Calculated properties

formula, space group, system, functional, remark, density of states within about 0.4 eV of the Fermi level [states/eV per atom]
PdAu₃In₃Sn₃ intermetallic, #156, "neutral Sn-site vacancy (V_Sn) (4-fold site), 30 atoms/cell", r2SCAN+rVV10, doubtful, 0.353
B2 IrAl, Pm-3m, "Sc substituting for Ir, 1 in 16", GGA-PBEsol, -, 0.427
yttrium copper telluride Y₅CuTe₄, #87, "Ag at the Cu position (Ag_Cu), sublattice concentration 1/4", HSE, -, 0.426
Y4TeS4, P-1, -, GGA-PBEsol, -, 0.369